{"formula": "orthorhombic NiKCsCl5", "sg": "Imm2, orthorhombic", "xc": "r2SCAN", "harmonic average of the effective mass of holes over crystal directions [m0]": 1.735, "maximum local spin moment [Bohr magnetons]": 0.853}
{"formula": "rhombohedral Bi6Ca8Sr", "sg": "R-3, rhombohedral", "xc": "r2SCAN", "harmonic average of the effective mass of holes over crystal directions [m0]": 0.234}
{"formula": "monoclinic Zn2Cd3MgTe2Se4", "sg": "Cm, monoclinic", "xc": "PBEsol", "harmonic average of the effective mass of holes over crystal directions [m0]": 0.248, "excess enthalpy over a mechanical mixture of Cm MgCd3Zn2Se6 and Cm MgCd3Zn2Te6 [meV per atom]": 12.85}
{"formula": "orthorhombic SnPbTe2", "sg": "Amm2, orthorhombic", "case": "two-dimensional structure, 2 layers", "xc": "LDA", "harmonic average of the effective mass of holes over crystal directions [m0]": 0.110}
{"formula": "monoclinic CaOCl", "sg": "C2/m, monoclinic", "xc": "v2-sregTM", "remark": "doubtful", "harmonic average of the effective mass of holes over crystal directions [m0]": 2.771}
{"formula": "NaCN4H3O", "sg": "Pmma", "xc": "HSE06+D3", "remark": "doubtful", "harmonic average of the effective mass of holes over crystal directions [m0]": 1.686}
{"formula": "orthorhombic MgGePAs", "sg": "I212121, orthorhombic", "xc": "PBEsol", "harmonic average of the effective mass of holes over crystal directions [m0]": 0.209, "Hill shear modulus [GPa]": 27.52, "Young's modulus (Voigt–Reuss–Hill average) [GPa]": 72.01, "highest Gamma-point phonon wavenumber of the calculated cell [cm⁻¹]": 362.6, "polycrystalline Poisson's ratio ν (Hill average)": 0.308, "polycrystalline longitudinal elastic wave velocity vl [km/s]": 5.232}
{"formula": "InGa4P4Sb", "sg": "Imm2", "xc": "r2SCAN", "harmonic average of the effective mass of holes over crystal directions [m0]": 0.315}
{"formula": "monoclinic AlInTe3", "sg": "P21/c, monoclinic", "xc": "r2SCAN+D4", "harmonic average of the effective mass of holes over crystal directions [m0]": 0.661}
{"formula": "monoclinic PtRaBr5Cl", "sg": "Cm, monoclinic", "xc": "r2SCAN", "harmonic average of the effective mass of holes over crystal directions [m0]": 1.457, "excess enthalpy over a mechanical mixture of R-3m RaPtCl6 and R-3m RaPtBr6 [meV per atom]": 3.118}
{"formula": "monoclinic Ac2GeI2", "sg": "C2/m, monoclinic", "xc": "TASK", "remark": "doubtful", "harmonic average of the effective mass of holes over crystal directions [m0]": 0.823}
{"formula": "Pb2HgF6", "sg": "Immm", "xc": "HISS+SOC", "remark": "doubtful", "harmonic average of the effective mass of holes over crystal directions [m0]": 4.182}
{"formula": "tetragonal CaCs2Cl2I2", "sg": "I4/mmm, tetragonal", "xc": "r2SCAN+D4", "harmonic average of the effective mass of holes over crystal directions [m0]": 1.279}
{"formula": "rhombohedral SnPS3", "sg": "R-3, rhombohedral", "case": "two-dimensional structure, 3 layers", "xc": "r2SCAN+rVV10", "harmonic average of the effective mass of holes over crystal directions [m0]": 0.557}
{"formula": "orthorhombic Cd2Zn2SSe2Te", "sg": "Amm2, orthorhombic", "xc": "HSE12", "harmonic average of the effective mass of holes over crystal directions [m0]": 0.291}
{"formula": "monoclinic Au2Cs3I", "sg": "C2/c, monoclinic", "xc": "HSE06", "remark": "doubtful", "harmonic average of the effective mass of holes over crystal directions [m0]": 1.305}
{"formula": "cubic AlLuF6", "sg": "Fm-3m, cubic", "xc": "PBEsol+D3(BJ)", "remark": "doubtful", "harmonic average of the effective mass of holes over crystal directions [m0]": 4.259}
{"formula": "Ag2TeS2Se", "sg": "Cmc21", "xc": "PBEsol", "harmonic average of the effective mass of holes over crystal directions [m0]": 1.092}
{"formula": "monoclinic HgCdGeTe4", "sg": "C2, monoclinic", "xc": "HSE06", "harmonic average of the effective mass of holes over crystal directions [m0]": 0.260, "excess enthalpy over a mechanical mixture of I-42m Hg2GeTe4 and I-42m Cd2GeTe4 [meV per atom]": 0.991}
{"formula": "orthorhombic Na6Rb3SbAs2O12", "sg": "I222, orthorhombic", "xc": "r2SCAN", "remark": "doubtful", "harmonic average of the effective mass of holes over crystal directions [m0]": 5.184}
{"formula": "monoclinic InAgMg2S4", "sg": "Cm, monoclinic", "xc": "LMBJ", "remark": "doubtful", "harmonic average of the effective mass of holes over crystal directions [m0]": 1.189}
{"formula": "orthorhombic PtPdF8", "sg": "Imm2, orthorhombic", "xc": "PBEsol", "remark": "doubtful", "harmonic average of the effective mass of holes over crystal directions [m0]": 3.161}
{"formula": "orthorhombic AgTlK2H4", "sg": "Imm2, orthorhombic", "xc": "HSE06", "harmonic average of the effective mass of holes over crystal directions [m0]": 0.440, "median optical transition energy E_med [eV]": 4.376}
{"formula": "PdSe6I2", "sg": "P-1", "case": "sheet, 4 layers", "xc": "r2SCAN+D3(BJ)-ATM", "remark": "doubtful", "harmonic average of the effective mass of holes over crystal directions [m0]": 1.126}